tetragonal FePd<sub>2</sub>Ni<sub>5</sub> in I4/mmm, no. 139, at 1.5 GPa | PBEsol | reflectance at 589 nm 73.54 % | refractive index at 589 nm 1.955 | extinction coefficient at 589 nm 4.563 | refractive index at 193 nm 1.100 | extinction coefficient at 193 nm 1.817
CsInBiH in P3m1, +2% biaxial strain in the (0001) plane | WC | reflectance at 589 nm 38.64 % | refractive index at 589 nm 3.567 | extinction coefficient at 589 nm 1.548 | refractive index at 193 nm 0.759 | extinction coefficient at 193 nm 1.273
orthorhombic Cu<sub>2</sub>Se<sub>3</sub> in Cmcm, no. 63 | r²SCAN+rVV10 | reflectance at 589 nm 41.46 % | refractive index at 589 nm 2.220 | extinction coefficient at 589 nm 2.191 | refractive index at 193 nm 1.850 | extinction coefficient at 193 nm 1.526
tetragonal NbAg<sub>5</sub> in P4/mmm, no. 123 | TM | reflectance at 589 nm 66.99 % | refractive index at 589 nm 1.668 | extinction coefficient at 589 nm 3.618 | refractive index at 193 nm 1.010 | extinction coefficient at 193 nm 1.549
WMoPd4 in P4/mmm, +1.5% shear strain between [001] and [110] | r2SCAN | reflectance at 589 nm 62.78 % | refractive index at 589 nm 2.380 | extinction coefficient at 589 nm 3.762 | refractive index at 193 nm 1.070 | extinction coefficient at 193 nm 2.421
Hf2RhAu3 in P4mm | PBEsol | reflectance at 589 nm 43.42 % | refractive index at 589 nm 3.768 | extinction coefficient at 589 nm 1.976 | extinction coefficient at 193 nm 2.338
tetragonal La<sub>2</sub>FeIn in P4/mmm, no. 123 | PBEsol | reflectance at 589 nm 60.50 % | refractive index at 589 nm 2.961 | extinction coefficient at 589 nm 3.781 | refractive index at 193 nm 0.774 | extinction coefficient at 193 nm 2.244
tetragonal La<sub>5</sub>As<sub>4</sub>Bi in I4/mmm, no. 139, -3% uniaxial strain along [110] | revTPSS | reflectance at 589 nm 34.88 % | refractive index at 589 nm 3.061 | extinction coefficient at 589 nm 1.520 | extinction coefficient at 193 nm 2.362
orthorhombic V<sub>5</sub>Ir in Cmmm, no. 65, at 2 GPa | PBEsol | reflectance at 589 nm 61.88 % | refractive index at 589 nm 3.491 | extinction coefficient at 589 nm 4.058 | refractive index at 193 nm 1.067 | extinction coefficient at 193 nm 2.589
tetragonal NbCrIr<sub>6</sub> in P4/mmm, no. 123 | EV93 | reflectance at 589 nm 63.72 % | refractive index at 589 nm 4.785 | extinction coefficient at 589 nm 4.391 | refractive index at 193 nm 1.037 | extinction coefficient at 193 nm 2.198
hexagonal Cu<sub>10</sub>AlSn in P-62m, no. 189 | r2SCAN | reflectance at 589 nm 76.20 % | extinction coefficient at 589 nm 3.783 | refractive index at 193 nm 1.222 | extinction coefficient at 193 nm 1.854
orthorhombic TaMnNi<sub>5</sub>Rh in Pmmm, no. 47 | r2SCAN | reflectance at 589 nm 63.04 % | refractive index at 589 nm 4.616 | extinction coefficient at 589 nm 4.291 | refractive index at 193 nm 1.137 | extinction coefficient at 193 nm 2.210